Calculated properties

According to r2SCAN, a Zr atom occupying a Ti lattice site in TiPdGe (P31m, trigonal) (1 in every 9 substituted) has a lattice constant a of 6.621 Å, a unit-cell edge length c of 3.741 Å, a mean dopant–neighbour distance over the 11 closest atoms of 2.899 Å and a lattice volume change on a per-atom basis of 1.213 %. At the HSE06 level, a K atom occupying a Rb lattice site (8-fold site) in Rb4CdCl6 (R-3c, rhombohedral) (1 in every 16 substituted) shows a lattice constant a of 12.60 Å, a unit-cell edge length c of 15.70 Å, a mean dopant–neighbour distance over the 8 closest atoms of 3.399 Å and a lattice volume change on a per-atom basis of -0.546 %.